Simulation summary

Calculations on KFePt3O8 [Cm] with DFT (r2SCAN) yield a distance to the next valence band of its spin of 0.10 eV.